GGA-PBEsol predicts that La6BiPSe4 (C2/m) has an average DOS within approximately ±0.4 eV of the Fermi level of 0.494 states/eV per atom, a G_Hill of 36.79 GPa, a Young's modulus E in the Hill approximation of 94.12 GPa, a ν_VRH of 0.279, a longitudinal sound velocity v_l (polycrystalline) of 4.217 km s⁻¹ and a v_t (polycrystal) of 2.334 km s⁻¹.
SOGGA gives HfTiMoCu (Imm2) an average DOS within approximately ±0.4 eV of the Fermi level of 0.740 states/eV per atom.
HISS gives ε-elemental iron an average DOS within approximately ±0.4 eV of the Fermi level of 0.779 states/eV per atom.
optB88-vdW predicts that TaNbWZn (I4/mmm) has an average DOS within approximately ±0.4 eV of the Fermi level of 0.531 states/eV per atom.
r²SCAN predicts that Hg7Se5Te2 (R-3m) (remark: doubtful) has an average DOS within approximately ±0.4 eV of the Fermi level of 0.395 states/eV per atom.
r²SCAN gives CaY2Ag2Au (I4mm) an average DOS within approximately ±0.4 eV of the Fermi level of 0.625 states/eV per atom.
GGA-PBEsol gives SrCaPt3Cu (R3m) an average DOS within approximately ±0.4 eV of the Fermi level of 0.481 states/eV per atom, a highest Γ-point phonon frequency of the simulation cell of 226.3 1/cm and an excess enthalpy over a mechanical mixture of R-3m Ca2Pt3Cu and R-3m Sr2Pt3Cu of 8.213 meV/atom.
LDA predicts that Zr5VN6 (P-3m1) (remark: not the ground state; doubtful) has an average DOS within approximately ±0.4 eV of the Fermi level of 0.475 states/eV per atom.
LDA+U predicts that Cs2TaF4 (Fmmm) has an average DOS within approximately ±0.4 eV of the Fermi level of 0.773 states/eV per atom.
r2SCAN+D3(BJ) predicts that Pt5S3Se5Te2 (P3m1) (at 6 GPa) has an average DOS within approximately ±0.4 eV of the Fermi level of 0.257 states/eV per atom.
r²SCAN predicts that Sn2Ge7CSi2 (P1) has an average DOS within approximately ±0.4 eV of the Fermi level of 0.064 states/eV per atom.
GGA-PBEsol predicts that Hf2PdAu3 (P4mm) has an average DOS within approximately ±0.4 eV of the Fermi level of 0.317 states/eV per atom and a highest Γ-point phonon frequency of the simulation cell of 167.6 1/cm.
TPSS gives La3AlC (Pm-3m) an average DOS within approximately ±0.4 eV of the Fermi level of 0.799 states/eV per atom.
HSE06 predicts that Pt3Pd3Ag3AlIn2 (Cmm2) has an average DOS within approximately ±0.4 eV of the Fermi level of 0.244 states/eV per atom.
rSCAN predicts that CoNiTe4 (P2_1/c) has an average DOS within approximately ±0.4 eV of the Fermi level of 0.625 states/eV per atom.
HSE06 predicts that Ti3TaNb2W3Al3 (Cmm2) has an average DOS within approximately ±0.4 eV of the Fermi level of 0.389 states/eV per atom and an excess enthalpy over a mechanical mixture of P4mm TiNbWAl and P4mm TiTaWAl of 0.152 meV/atom.